DFT results

crystal, space group, system, functional, remark, average phonon-defect scattering rate at 2 THz due to force-constant changes only [ns⁻¹], average phonon-defect scattering rate at 3 THz due to force-constant changes only [ns⁻¹], average phonon-defect scattering rate at 4 THz due to force-constant changes only [ns⁻¹], average phonon-defect scattering rate at 6 THz due to force-constant changes only [ns⁻¹], average phonon-defect scattering rate at 8 THz due to force-constant changes only [ns⁻¹], average phonon-defect scattering rate at 12 THz due to force-constant changes only [ns⁻¹]
beta-Si3N4, P63/m, "Bi on Si's site, charge -1, Bi relaxed off the site, like an interstitial beside a vacancy, no free-carrier scattering, 1e20 defects/cm³", r²SCAN + T-matrix and Boltzmann transport, this method missed its lab check on dopants that give free carriers; the defect's scattering is probably a little low; this method makes the pure crystal's conductivity far too high, 1.4, 21, 24, 190, 190, 170
4H-silicon carbide, -, "substitutional Mn impurity at the Si site, 4H, Si(k) site, charge state -1, 4 unpaired electrons, free-carrier scattering neglected, defect concentration 1 × 10²⁰ cm⁻³", HSE06 (partly with r²SCAN force constants) + T-matrix and Boltzmann transport, "the same calculation in r2SCAN missed its lab check on dopants that give free carriers; the defect's scattering is probably a little low; leaves out scattering by the defect's spin or reorientation; rough, as its electronic state depends on the k-points", 0.65, 3.7, 14, 120, 160, 80